Calculated properties

- TaMoCo₂ (space group Cmmm, #65): PBEsol bulk modulus 262 GPa
- HfSSe (space group C2/m, #12): PBE+D3(BJ) (remark: doubtful) mean electron mass 0.43 electron masses
- Nb₂Pt₂S₄Te₃Se, 2D sheet: PBEsol mean distance to the nearest neighbour 2.467 Å, height between the outermost atoms 3.687 Å, lattice constant a 7.071 Å, lattice constant b 12.02 Å, mean distance from the Nb site to its 6 nearest neighbours 2.633 Å
- VSn₂S₆, 2D sheet, in-plane εxx = εyy = -1%: PET-OMat-S (machine-learned potential) energy relative to the unstrained cell 1.973 meV/atom, mean in-plane stress, positive in tension -0.862 N/m
- wurtzite AlAs (space group P63mc): HSE06@PBE computed band gap 2.35 eV [experiment: AlAs (F-43m): band gap 2.17 eV (300 K, indirect)]
- MoZrV₂Si₄ (space group Pmm2, #25): TPSS (remark: doubtful: it includes the strain energy of another functional's geometry) energy of formation -0.31 eV per atom
- CoCu₂ (space group P-3m1, #164): PET-OMat-S (machine-learned potential) volume 11.5 Å³ per atom
- WReS₄ (space group P-6m2, #187): r2SCAN density of states within about 0.2 eV of the Fermi level 0.378 states/eV per atom, spin polarisation near the Fermi level 71.96 %, largest spin moment on one atom 0.813 μB
- Ga4Al2SbPAs4 (space group C2): PBEsol hole mass (harmonic mean over directions) 0.125 m_e
- PtSn4 (space group Ccce): r2SCAN density of states within about 0.2 eV of the Fermi level 0.300 states/eV per atom
- Ba₂BiSbO₆ (space group P4/mmm, #123): PBE density of states within about 0.2 eV of the Fermi level 0.149 states/eV per atom
- Cd₂InGa₃O₈ (space group R-3m, #166): MACE-MPA-0 (machine-learned potential) energy of formation -1.74 eV per atom